Cu2FeSiSe4 [I-42m, no. 121]
functional: r2SCAN
bulk modulus B: 72 GPa

NO2F [Fmm2, no. 42]
functional: r2SCAN+rVV10
bulk modulus B: 10 GPa

LiVS2 [C2/m, no. 12]
functional: r2SCAN
bulk modulus B: 68 GPa

K2CaBi2 [P4/mbm, no. 127]
functional: r2SCAN+rVV10
bulk modulus B: 23 GPa

HfZrNbTe2 [I4mm, no. 107]
functional: r2SCAN+rVV10
bulk modulus B: 57 GPa

Sr3PbSeS3 [P4/nmm]
functional: r2SCAN+rVV10
bulk modulus B: 54 GPa

ScSbO3 [Pnma, no. 62]
functional: r2SCAN
bulk modulus B: 139 GPa

Nb2Co2InBi [I-42d, no. 122]
functional: r2SCAN+rVV10
bulk modulus B: 161 GPa

Sc2GaN3 [Cmc2_1, no. 36]
functional: r2SCAN
bulk modulus B: 161 GPa

CsRbInSb2 [Pnma, no. 62]
functional: r2SCAN+rVV10
bulk modulus B: 16 GPa

Cu3Ag [P4/nmm, no. 129]
functional: r2SCAN
bulk modulus B: 140 GPa

Si3As4 [I-42m, no. 121]
functional: r2SCAN+rVV10
bulk modulus B: 64 GPa